[DFT (PBE)] (11-20)-oriented 2H-CuGaO2 surface, 6.0 Å slab: average nearest-neighbor distance = 1.866 Å, film thickness (nucleus to nucleus) = 4.735 Å, minimum interatomic distance = 1.848 Å
[DFT (PBE)] SrIn2P2 (P63/mmc), (11-20) surface, 8.3 Å film: average nearest-neighbor distance = 2.628 Å, film thickness (nucleus to nucleus) = 6.319 Å, minimum interatomic distance = 2.484 Å
[PBE+D3(BJ)] Bi2 Sb2 Se3 Te3 (Cm), 2D form, number of layers: 1: average nearest-neighbor distance = 2.905 Å, z_max − z_min of the atomic positions = 7.448 Å, unit cell dimension a = 4.182 Å, lattice parameter b = 7.240 Å
[PBE+D3(BJ)] P1 S3 Zn1 (C2/m), 2D form, 2-layer: average nearest-neighbor distance = 2.137 Å, z_max − z_min of the atomic positions = 9.624 Å, average interlayer spacing = 6.398 Å